Calculations on the (11-20) surface plane of Ba-Mg-Au-Al compound Ba2MgAu6Al in R-3m (10.3 Å thick film) with LDA yield a density of states N(E) averaged over approximately EF ± 0.2 eV of 0.400 states/eV per atom.

With GGA-PBEsol, we obtain for the (100) surface plane of Mg-Pt-In compound MgPtIn in I4mm (12.1 Å thick film) a density of states N(E) averaged over approximately EF ± 0.2 eV of 0.293 states/eV per atom.

Calculations on the (10-10) surface plane of Hf-Zr compound Hf2Zr7 in P-62m (14.9 Å thick film) with WC yield a density of states N(E) averaged over approximately EF ± 0.2 eV of 1.361 states/eV per atom.

Calculations on the (010) surface plane of Au-Ag compound Au5Ag in Cmmm (12.4 Å thick film) with PBEsol+D3(BJ) yield a density of states N(E) averaged over approximately EF ± 0.2 eV of 0.263 states/eV per atom.

With GGA-PBEsol, we obtain for the (010) surface plane of barium calcium indium antimonide Ba2CaIn2Sb4 in C2/m (7.7 Å thick film) (remark: doubtful) a density of states N(E) averaged over approximately EF ± 0.2 eV of 0.347 states/eV per atom.

Calculations on the (001) surface plane of palladium selenide Pd5Se2 in C2/c (10.9 Å thick film) with r²SCAN yield a density of states N(E) averaged over approximately EF ± 0.2 eV of 0.424 states/eV per atom.

With r2SCAN+SOC, we obtain for the (10-10) surface plane of Y-Pd-In-Al compound Y3PdIn2Al3 in P-62m (18.5 Å thick film) a density of states N(E) averaged over approximately EF ± 0.2 eV of 0.475 states/eV per atom.

With r²SCAN, we obtain for the (100) surface plane of Pd-Ag compound Pd3Ag4 in Immm (4.2 Å thick film) (remark: doubtful) a density of states N(E) averaged over approximately EF ± 0.2 eV of 0.461 states/eV per atom.

Calculations on the (100) surface plane of Ba-Zr-Ir compound BaZrIr in P4/nmm (14.0 Å thick film) with r2SCAN+SOC yield a density of states N(E) averaged over approximately EF ± 0.2 eV of 1.030 states/eV per atom.

With HSE06, we obtain for the (010) surface of In2AlF6 in C2/m (3.6 Å film) a density of states N(E) averaged over approximately EF ± 0.2 eV of 0.052 states/eV per atom.

With r2SCAN+rVV10, we obtain for the (110) surface of Mo2RhNi in Pmmm (8.8 Å film) a density of states N(E) averaged over approximately EF ± 0.2 eV of 0.933 states/eV per atom.

Calculations on the Y-Pd-Au compound YPd3Au4 in Immm with HSE06 yield a density of states N(E) averaged over approximately EF ± 0.2 eV of 0.283 states/eV per atom.

Calculations on the (100) surface plane of Zr-Ru compound Zr5Ru in C2/m (10.2 Å thick film) with r²SCAN yield a density of states N(E) averaged over approximately EF ± 0.2 eV of 1.265 states/eV per atom.

With LDA, we obtain for the (100) surface plane of uranium iridium germanide UIr2Ge2 in P4/nmm (6.2 Å thick film) (remark: not the ground state) a density of states N(E) averaged over approximately EF ± 0.2 eV of 1.637 states/eV per atom and a spin polarization ratio near the Fermi energy of 71.67 %.

With r2SCAN+SOC, we obtain for AuTi4C2As in P-6m2 a density of states N(E) averaged over approximately EF ± 0.2 eV of 0.651 states/eV per atom.

Calculations on a film, in (001) orientation, of Zn-In-Ga compound ZnInGa (thickness ≈ 12 Å, indices referred to the ordered cell) with HSE06 (remark: doubtful) yield a density of states N(E) averaged over approximately EF ± 0.2 eV of 0.319 states/eV per atom.